Relaxed structures from a DFT study of Ga on P's site at the B core of the 30° Shockley partial in BP (F-43m)

They can include metastable forms and reference structures, such as a clean host or a free molecule. Learned potentials proposed many of the starting structures, and made any amorphous part.

The defect in the perfect supercell (B288GaP287, charge -1, net moment 1 μB), relaxed in r2SCAN:
576
Lattice="16.6672 -15.714 0 16.6672 15.714 0 0 0 12.8304" pbc="T T T"
P 16.667 -13.75 0
B 18.518 -13.095 0
P 12.963 -11.13 0
P 18.518 -11.131 0
B 14.815 -10.475 0
B 20.369 -10.476 0
P 9.259 -8.512 0
P 14.815 -8.512 0
P 20.371 -8.512 0.001
B 11.111 -7.857 0
B 16.667 -7.857 0.001
B 22.221 -7.857 0.001
P 11.111 -5.893 0
P 16.666 -5.893 0.001
P 22.21 -5.892 0.011
B 7.408 -5.238 0
B 12.963 -5.238 0
B 18.517 -5.238 0.002
B 24.049 -5.242 0.01
P 7.408 -3.274 0
P 12.963 -3.274 0
P 18.519 -3.274 0.002
P 24.073 -3.273 0.006
B 3.704 -2.619 0
B 9.26 -2.62 0
B 14.815 -2.62 0
B 20.37 -2.619 0.003
B 25.922 -2.593 0.01
P 3.704 -0.655 0
P 9.26 -0.656 0
P 14.816 -0.656 0
P 20.371 -0.655 0.002
P 31.482 -0.656 -0.001
P 25.921 -0.643 0.011
B -0.001 0 -0.001
B 5.556 0 0
B 11.112 -0.001 0
B 16.667 0 0
B 22.223 0.001 0.002
B 27.778 0.001 0.001
P 5.556 1.964 0
P 11.112 1.962 -0.001
P 16.667 1.964 -0.001
P 22.223 1.965 0.001
P 27.779 1.964 0.001
B 7.407 2.619 0
B 12.966 2.613 0.002
B 18.519 2.619 0
B 24.074 2.621 0.002
B 29.63 2.62 0
P 7.408 4.584 -0.001
P 12.964 4.575 -0.001
P 18.518 4.584 -0.001
P 24.074 4.584 0
B 20.37 5.238 0
B 25.926 5.238 0
P 20.37 7.203 -0.001
B 22.222 7.857 -0.001
P 16.674 9.823 -0.001
P 22.224 9.821 -0.001
B 18.524 10.476 0.002
P 18.52 12.44 -0.001
B 15.74 -13.095 1.604
P 15.741 -11.131 1.604
P 21.297 -11.131 1.604
B 12.037 -10.475 1.604
B 17.592 -10.476 1.604
P 12.037 -8.512 1.604
P 17.592 -8.512 1.605
P 23.149 -8.511 1.604
B 8.334 -7.857 1.604
B 13.889 -7.857 1.604
B 19.443 -7.858 1.605
P 8.335 -5.893 1.603
P 13.889 -5.893 1.604
P 19.439 -5.893 1.609
P 24.998 -5.892 1.606
B 10.186 -5.238 1.603
B 15.74 -5.239 1.604
B 21.286 -5.239 1.611
B 26.855 -5.24 1.612
P 4.631 -3.274 1.603
P 10.186 -3.274 1.603
P 15.741 -3.275 1.604
P 21.295 -3.274 1.608
P 26.851 -3.272 1.606
B 6.482 -2.619 1.603
B 12.038 -2.62 1.604
B 17.593 -2.619 1.605
B 23.147 -2.618 1.608
B 28.705 -2.619 1.603
P 0.925 -0.655 1.603
P 6.482 -0.655 1.603
P 12.038 -0.656 1.603
P 17.593 -0.655 1.604
P 23.148 -0.653 1.608
P 28.704 -0.656 1.604
B 2.777 0 1.603
B 8.334 0 1.603
B 13.891 -0.003 1.605
B 19.445 0 1.605
B 24.998 0.011 1.611
B 30.556 0 1.603
P 2.778 1.964 1.604
P 8.334 1.964 1.603
P 13.89 1.96 1.604
P 19.445 1.964 1.604
P 24.998 1.97 1.609
P 30.556 1.964 1.604
B 4.629 2.619 1.604
B 10.186 2.619 1.603
B 15.741 2.619 1.603
B 21.297 2.62 1.605
B 26.852 2.62 1.605
P 10.185 4.584 1.601
P 15.74 4.585 1.601
P 21.296 4.584 1.603
P 26.852 4.584 1.604
B 6.481 5.238 1.604
B 12.038 5.239 1.599
B 17.593 5.238 1.603
B 23.148 5.239 1.604
P 12.033 7.206 1.592
P 17.591 7.203 1.601
P 23.148 7.203 1.603
B 8.334 7.856 1.603
B 13.886 7.859 1.597
B 19.444 7.857 1.603
P 13.884 9.823 1.592
P 19.448 9.822 1.603
B 15.74 10.475 1.599
B 21.299 10.476 1.604
P 15.74 12.44 1.601
B 17.593 13.094 1.603
P 16.667 -13.75 3.208
B 18.518 -13.095 3.208
P 12.963 -11.131 3.208
P 18.519 -11.131 3.208
B 14.814 -10.476 3.208
B 20.37 -10.476 3.208
P 9.259 -8.511 3.208
P 14.814 -8.512 3.208
P 20.371 -8.512 3.209
B 11.111 -7.857 3.208
B 16.666 -7.858 3.208
B 22.222 -7.858 3.209
P 11.111 -5.893 3.208
P 16.664 -5.894 3.209
P 22.221 -5.893 3.211
B 7.41 -5.238 3.207
B 12.963 -5.239 3.208
B 18.513 -5.239 3.21
B 24.075 -5.24 3.212
P 7.409 -3.274 3.207
P 12.963 -3.275 3.208
P 18.518 -3.274 3.21
P 24.076 -3.275 3.212
P 29.63 -3.274 3.206
B 3.704 -2.619 3.207
B 9.26 -2.619 3.207
B 14.816 -2.622 3.208
B 20.369 -2.619 3.211
B 25.928 -2.618 3.212
P 3.704 -0.655 3.207
P 9.26 -0.655 3.207
P 14.816 -0.659 3.207
P 20.37 -0.654 3.21
P 25.926 -0.653 3.211
P 31.482 -0.656 3.207
B 0 0 3.207
B 5.556 0 3.207
B 11.112 -0.001 3.207
B 16.667 -0.001 3.208
B 22.222 0.001 3.21
B 27.779 0.001 3.209
P 5.556 1.964 3.207
P 11.112 1.964 3.206
P 16.667 1.964 3.207
P 22.222 1.966 3.209
P 27.778 1.964 3.208
B 7.408 2.619 3.207
B 12.964 2.618 3.205
B 18.519 2.619 3.207
B 24.073 2.625 3.21
B 29.63 2.619 3.208
P 7.408 4.584 3.207
P 12.962 4.584 3.204
P 18.519 4.583 3.206
P 24.073 4.587 3.209
B 9.261 5.237 3.207
B 14.815 5.239 3.205
B 20.371 5.238 3.207
B 25.926 5.239 3.208
P 9.26 7.203 3.207
P 14.812 7.204 3.203
P 20.37 7.202 3.206
B 11.113 7.856 3.204
B 16.666 7.857 3.205
B 22.223 7.857 3.207
P 11.111 9.821 3.208
P 16.666 9.822 3.204
P 22.226 9.822 3.206
B 12.965 10.475 3.204
B 18.52 10.476 3.205
P 18.519 12.44 3.206
B 14.816 13.094 3.207
B 15.741 -13.095 4.811
P 15.741 -11.131 4.811
P 21.297 -11.131 4.812
B 12.037 -10.475 4.812
B 17.592 -10.476 4.812
P 12.037 -8.512 4.812
P 17.592 -8.512 4.812
P 23.149 -8.512 4.813
B 8.333 -7.857 4.811
B 13.889 -7.857 4.812
B 19.444 -7.858 4.812
P 8.334 -5.893 4.811
P 13.888 -5.893 4.812
P 19.441 -5.893 4.812
P 25.003 -5.895 4.818
B 10.186 -5.238 4.811
B 15.739 -5.239 4.813
B 21.291 -5.239 4.812
B 26.858 -5.242 4.807
P 4.631 -3.274 4.81
P 10.186 -3.274 4.811
P 15.741 -3.275 4.812
P 21.297 -3.274 4.814
P 26.855 -3.275 4.818
B 6.482 -2.619 4.811
B 12.037 -2.62 4.811
B 17.592 -2.619 4.813
B 23.149 -2.619 4.816
B 28.708 -2.619 4.813
P 0.926 -0.655 4.811
P 6.482 -0.655 4.811
P 12.038 -0.656 4.81
P 17.593 -0.655 4.812
P 23.149 -0.654 4.814
P 28.705 -0.655 4.812
B 2.778 0 4.811
B 8.334 0 4.811
B 13.891 -0.004 4.809
B 19.445 0 4.813
B 25 0.006 4.812
B 30.557 0 4.812
P 2.778 1.964 4.811
P 8.334 1.964 4.811
P 13.891 1.958 4.807
P 19.445 1.965 4.812
P 24.999 1.968 4.812
P 30.556 1.964 4.812
B 4.629 2.619 4.811
B 10.186 2.618 4.81
B 15.741 2.619 4.809
B 21.296 2.62 4.812
B 26.852 2.62 4.812
P 10.186 4.583 4.811
P 15.741 4.584 4.809
P 21.296 4.584 4.811
P 26.852 4.584 4.812
B 6.482 5.237 4.812
B 12.039 5.235 4.809
B 17.593 5.238 4.809
B 23.148 5.24 4.812
P 12.036 7.202 4.812
P 17.592 7.202 4.809
P 23.148 7.203 4.811
B 8.335 7.854 4.813
B 13.889 7.857 4.81
B 19.445 7.857 4.809
P 13.889 9.822 4.811
P 19.451 9.822 4.807
B 15.744 10.475 4.809
B 21.301 10.476 4.808
P 15.741 12.44 4.81
B 17.594 13.095 4.81
P 16.667 -13.75 6.415
B 18.518 -13.095 6.415
P 12.963 -11.13 6.415
P 18.519 -11.131 6.415
B 14.815 -10.476 6.415
B 20.37 -10.477 6.415
P 9.259 -8.512 6.415
P 14.815 -8.512 6.416
P 20.371 -8.512 6.416
B 11.111 -7.857 6.415
B 16.667 -7.857 6.416
B 22.222 -7.859 6.417
P 11.111 -5.893 6.415
P 16.666 -5.893 6.416
P 22.216 -5.894 6.416
B 7.408 -5.238 6.415
B 12.962 -5.238 6.416
B 18.517 -5.239 6.417
B 24.062 -5.242 6.416
P 7.408 -3.274 6.415
P 12.963 -3.274 6.415
P 18.519 -3.274 6.417
P 24.077 -3.275 6.422
P 29.632 -3.275 6.417
B 3.705 -2.619 6.414
B 9.259 -2.62 6.415
B 14.815 -2.62 6.415
B 20.371 -2.619 6.418
B 25.926 -2.605 6.416
P 3.705 -0.655 6.414
P 9.26 -0.656 6.415
P 14.816 -0.656 6.415
P 20.371 -0.655 6.417
P 31.483 -0.655 6.415
P 25.925 -0.647 6.416
B 0 0 6.415
B 5.556 0 6.415
B 11.112 -0.002 6.414
B 16.667 0 6.415
B 22.223 0.001 6.418
B 27.78 0.001 6.417
P 5.556 1.964 6.415
P 11.112 1.961 6.413
P 16.667 1.964 6.414
P 22.223 1.965 6.416
P 27.779 1.965 6.416
B 7.407 2.618 6.415
B 12.967 2.609 6.407
B 18.519 2.619 6.415
B 24.074 2.621 6.417
B 29.631 2.62 6.415
P 7.408 4.582 6.415
P 12.967 4.568 6.407
P 18.518 4.584 6.414
P 24.074 4.584 6.416
B 9.26 5.235 6.415
B 14.815 5.237 6.412
B 20.37 5.239 6.415
B 25.926 5.238 6.416
P 9.261 7.201 6.417
P 14.811 7.205 6.417
P 20.37 7.203 6.414
B 11.114 7.848 6.421
B 16.667 7.857 6.412
B 22.222 7.858 6.415
P 11.119 9.816 6.422
P 16.682 9.822 6.407
P 22.224 9.822 6.414
B 12.972 10.476 6.421
B 18.529 10.475 6.407
P 18.521 12.44 6.413
B 14.818 13.095 6.415
B 26.773 -5.182 7.885
B 15.742 -13.093 8.019
P 15.741 -11.13 8.019
P 21.297 -11.131 8.019
B 12.037 -10.476 8.019
B 17.593 -10.475 8.019
P 12.037 -8.512 8.019
P 17.593 -8.512 8.02
P 23.152 -8.513 8.021
B 8.333 -7.857 8.019
B 13.889 -7.857 8.019
B 19.445 -7.857 8.02
P 8.334 -5.893 8.019
P 13.889 -5.893 8.019
P 19.444 -5.893 8.021
P 24.998 -5.898 8.028
B 10.185 -5.238 8.019
B 15.74 -5.239 8.02
B 21.295 -5.239 8.023
P 4.63 -3.274 8.018
P 10.185 -3.274 8.019
P 15.741 -3.275 8.02
P 21.297 -3.274 8.021
P 26.857 -3.27 8.028
B 6.481 -2.62 8.018
B 12.037 -2.62 8.019
B 17.593 -2.619 8.02
B 23.149 -2.619 8.024
B 28.714 -2.621 8.024
P 0.928 -0.653 8.018
P 6.481 -0.656 8.019
P 12.037 -0.656 8.018
P 17.593 -0.655 8.019
P 23.149 -0.655 8.021
P 28.706 -0.658 8.021
B 2.778 0.001 8.018
B 8.333 -0.002 8.018
B 13.89 -0.002 8.018
B 19.445 0 8.02
B 25.001 0.002 8.023
B 30.559 0.002 8.02
P 2.778 1.965 8.019
P 8.332 1.961 8.019
P 13.89 1.962 8.017
P 19.445 1.965 8.019
P 25 1.965 8.021
P 30.557 1.965 8.019
B 4.629 2.618 8.019
B 10.185 2.616 8.017
B 15.741 2.619 8.018
B 21.297 2.62 8.02
B 26.853 2.619 8.02
P 10.186 4.579 8.019
P 15.74 4.584 8.017
P 21.296 4.584 8.019
P 26.852 4.583 8.02
B 6.48 5.235 8.02
B 12.048 5.22 7.999
B 17.592 5.238 8.017
B 23.148 5.239 8.019
P 12.034 7.175 8.024
P 17.591 7.203 8.017
P 23.148 7.203 8.019
B 8.338 7.848 8.024
B 13.883 7.861 8.02
B 19.444 7.857 8.017
P 13.913 9.833 8.024
P 19.447 9.821 8.017
B 15.761 10.472 7.999
B 21.298 10.476 8.018
P 15.745 12.441 8.018
B 17.595 13.096 8.017
B 16.673 -15.703 9.622
P 16.671 -13.744 9.623
B 18.521 -13.091 9.623
P 12.963 -11.131 9.623
P 18.521 -11.129 9.623
B 14.815 -10.476 9.623
B 20.372 -10.475 9.623
P 9.259 -8.512 9.623
P 14.815 -8.512 9.623
P 20.373 -8.511 9.624
B 11.111 -7.857 9.623
B 16.667 -7.857 9.623
B 22.225 -7.857 9.625
P 11.111 -5.893 9.623
P 16.666 -5.893 9.624
P 22.225 -5.892 9.627
B 7.408 -5.238 9.623
B 12.963 -5.238 9.623
B 18.517 -5.238 9.624
B 24.076 -5.237 9.635
P 7.407 -3.274 9.622
P 12.963 -3.274 9.623
P 18.519 -3.274 9.624
P 24.076 -3.275 9.627
P 29.658 -3.272 9.623
B 3.703 -2.62 9.622
B 9.259 -2.619 9.623
B 14.815 -2.62 9.623
B 20.371 -2.619 9.625
B 25.926 -2.62 9.635
P 3.702 -0.657 9.622
P 9.259 -0.656 9.622
P 14.816 -0.656 9.623
P 20.371 -0.655 9.624
P 25.927 -0.657 9.627
P 31.494 -0.643 9.623
B 5.553 -0.004 9.623
B 11.111 -0.001 9.622
B 16.667 0 9.623
B 22.223 0.001 9.625
B 27.779 -0.001 9.624
P 5.552 1.958 9.623
P 11.111 1.964 9.622
P 16.666 1.964 9.622
P 22.223 1.965 9.624
P 27.779 1.963 9.624
B 7.4 2.609 9.623
B 12.965 2.617 9.621
B 18.519 2.619 9.623
B 24.074 2.621 9.624
B 29.63 2.619 9.623
P 7.4 4.568 9.623
P 12.963 4.58 9.619
P 18.518 4.584 9.622
P 24.074 4.584 9.623
B 9.239 5.22 9.622
B 14.814 5.239 9.62
B 20.37 5.238 9.623
B 25.926 5.238 9.623
P 9.267 7.175 9.623
P 14.811 7.205 9.619
P 20.37 7.203 9.622
B 11.097 7.738 9.597
B 16.666 7.857 9.62
B 22.222 7.857 9.622
P 16.669 9.822 9.619
P 22.223 9.821 9.622
B 13.07 10.529 9.596
B 18.52 10.475 9.621
P 18.518 12.44 9.622
B 14.825 13.121 9.622
Ga 11.158 9.788 9.701
B 15.741 -13.094 11.227
P 15.741 -11.13 11.227
P 21.297 -11.13 11.227
B 12.037 -10.476 11.227
B 17.593 -10.476 11.227
P 12.037 -8.512 11.227
P 17.593 -8.512 11.227
P 23.155 -8.509 11.227
B 8.333 -7.857 11.226
B 13.889 -7.857 11.227
B 19.445 -7.857 11.228
P 8.334 -5.893 11.226
P 13.889 -5.893 11.227
P 19.444 -5.893 11.228
B 10.185 -5.238 11.226
B 15.74 -5.239 11.227
B 21.294 -5.239 11.231
P 4.63 -3.274 11.226
P 10.185 -3.274 11.226
P 15.741 -3.275 11.227
P 21.297 -3.274 11.229
B 6.481 -2.62 11.226
B 12.037 -2.619 11.226
B 17.593 -2.619 11.228
B 23.148 -2.618 11.231
B 28.703 -2.626 11.223
P 0.927 -0.653 11.226
P 6.481 -0.656 11.226
P 12.037 -0.655 11.226
P 17.593 -0.655 11.227
P 23.149 -0.655 11.229
P 28.704 -0.662 11.227
B 2.778 0.001 11.227
B 8.333 -0.002 11.227
B 13.89 -0.002 11.226
B 19.445 0 11.228
B 25 0.003 11.23
B 30.556 0.001 11.226
P 2.778 1.965 11.227
P 8.332 1.962 11.226
P 13.889 1.962 11.226
P 19.445 1.964 11.227
P 25 1.965 11.228
P 30.556 1.964 11.227
B 4.629 2.619 11.227
B 10.185 2.617 11.227
B 15.741 2.619 11.226
B 21.297 2.619 11.227
B 26.852 2.619 11.227
P 10.184 4.58 11.224
P 15.739 4.584 11.224
P 21.296 4.584 11.226
P 26.852 4.583 11.227
B 6.481 5.237 11.226
B 12.042 5.228 11.233
B 17.592 5.239 11.225
B 23.148 5.239 11.227
P 12.026 7.191 11.206
P 17.591 7.203 11.224
P 23.148 7.203 11.226
B 8.339 7.861 11.223
B 13.879 7.864 11.215
B 19.444 7.857 11.226
P 13.895 9.835 11.206
P 19.446 9.822 11.226
B 15.751 10.474 11.233
B 21.298 10.476 11.226
P 15.743 12.442 11.224
B 17.594 13.096 11.227
P 24.994 -5.881 11.251
B 26.776 -5.184 11.305
P 26.839 -3.271 11.251
P 29.628 -3.275 12.826
B 9.259 5.239 12.829
B 14.813 5.24 12.827
P 9.26 7.205 12.826
P 14.808 7.207 12.82
B 11.108 7.864 12.815
B 16.665 7.858 12.827
P 11.093 9.834 12.822
B 12.956 10.476 12.814
B 14.814 13.095 12.828
